First-principles data

WSSe in R3m, rhombohedral, freestanding sheet, 2-layer slab by HSE06 (remark: doubtful) => ionization potential 6.03 eV
BiSbTe3 in R3m, sheet, 1 layer by HSE06+D3(BJ) (remark: doubtful) => ionization potential 5.43 eV
Na3LiAgCl3Br2 in Imm2, (100) surface, 7.9 Å film by HSE06 => ionization potential 6.52 eV
wurtzite GaN, (10-10)-oriented surface, slab thickness = 5.6 Å by GGA-PBE => ionization potential 5.70 eV [observed: GaN (P63mc): ionisation energy 7.5 eV (p-type; sum of electron affinity and band gap)]